Al2PtBa [Cmcm] was studied in DFT-PBEsol, where its formation energy equals -0.77 eV per atom.

InBa4 [I4/m] was studied in PET-OMAD-S (machine-learned potential), where its formation energy equals -0.19 eV per atom.

Zn6ScY5 [Immm] was studied in hybrid DFT (HSE06) (remark: doubtful: it includes the strain energy of another functional's geometry), where its formation energy equals -0.39 eV per atom.

Within r²SCAN+rVV10, Sr6Ga2O [Fm-3m] is found to have a formation energy of -0.79 eV per atom.

Within mBEEF, CCl3F [Pnma] (remark: doubtful: it includes the strain energy of another functional's geometry) is found to have a formation energy of -0.73 eV per atom.

In2Al3P3S3 [Pmm2] was studied in N12, where its formation energy equals -0.51 eV per atom.

Within hybrid DFT (HSE06), CsNbCl6 (caesium hexachloroniobate(V)) [F-43m] is found to have a formation energy of -1.64 eV per atom.

Within DFT-PBEsol, LiCoC2O6 [R-3] is found to have a formation energy of -1.49 eV per atom.

PtTe2 (platinum ditelluride) [Pnma] was studied in r²SCAN+D3(BJ), where its formation energy equals -0.37 eV per atom. As measured, PtTe2 (P-3m1) has a formation enthalpy of -14 kcal/mol (298 K).

Au5Ge [R32] was studied in WC (remark: doubtful: it includes the strain energy of another functional's geometry), where its formation energy equals 0.01 eV per atom.

SnPb2CdS4 [C2/m] was studied in DFT (LDA) (remark: doubtful: it includes the strain energy of another functional's geometry), where its formation energy equals -0.57 eV per atom.

Within optB88-vdW, Nb4SiC5 [R3m] (remark: doubtful: it includes the strain energy of another functional's geometry) is found to have a formation energy of 0.33 eV per atom.

Within DFT (LDA), Ca2CdSbBi [Cmc21] (remark: doubtful: it includes the strain energy of another functional's geometry) is found to have a formation energy of -0.79 eV per atom.

Within r²SCAN+D3(BJ), W3NbS2Se6 [P-6m2] (remark: doubtful: it includes the strain energy of another functional's geometry) is found to have a formation energy of -0.78 eV per atom.

Within DFT (r2SCAN), Nb4Ti3N7 [R-3m] is found to have a formation energy of -1.50 eV per atom.

In4YLa3 [P4/mmm] was studied in hybrid DFT (HSE06) (remark: doubtful: it includes the strain energy of another functional's geometry), where its formation energy equals -0.63 eV per atom.

Hf3Co [Cmcm] was studied in BEEF-vdW (remark: doubtful: it includes the strain energy of another functional's geometry), where its formation energy equals -0.21 eV per atom.

TaCr3Cu2S8 [R-3m] was studied in DFT-PBEsol (remark: not the ground state), where its formation energy equals -0.75 eV per atom.

Pt3Pd3V2 [Pmmm] was studied in SevenNet-0 (machine-learned potential), where its formation energy equals -0.38 eV per atom.

Within r²SCAN+rVV10, C18H12F4 [P-1] is found to have a formation energy of -0.26 eV per atom.

ZrLaNO2 [Pmma] was studied in DFT-PBEsol, where its formation energy equals -2.75 eV per atom.

PbSi5Ge6 [P3m1] was studied in DFT (r2SCAN), where its formation energy equals 0.12 eV per atom.

Within revTPSS, VZr2Si2 [P4/mbm] (remark: doubtful: it includes the strain energy of another functional's geometry) is found to have a formation energy of -0.87 eV per atom.

Al4NiRhRu2 [P4mm] was studied in TM, where its formation energy equals -0.77 eV per atom.